DFT results

compound	symmetry	case	theory	remark	result
YOI	P4/nmm	-	HSE06+D3(BJ)	-	calculated smallest direct gap 4.727 eV
zinc blende beryllium sulfide	-	under biaxial strain of +2% in the (001) plane, other dimensions fixed	PBEsol+D3(BJ)	-	calculated smallest direct gap 5.470 eV
BaO8V2Zr	No. 164	-	HSE06	-	calculated smallest direct gap 4.525 eV; median energy of the optical transitions 8.385 eV
AgBaSbSr	No. 216	-	HSE06	-	calculated smallest direct gap 0.916 eV; median energy of the optical transitions 1.224 eV
O6TeW	No. 191	-	PBEsol	doubtful: the gap is so narrow that the bands may be crossed or inverted	calculated smallest direct gap 0.090 eV
Br2Cl4SeTl2	No. 139	-	SCAN	-	calculated smallest direct gap 2.773 eV
Pb4SeSn2Te5	No. 156	-	HSE06	-	calculated smallest direct gap 0.667 eV
C20H16Br2	No. 2	-	HSE06+D3	-	calculated smallest direct gap 4.338 eV